DFT results

[DFT (r2SCAN)] LiPtAl₂ in Fm-3m, no. 225: DOS within ~0.4 eV of E_F = 0.202 states/eV per atom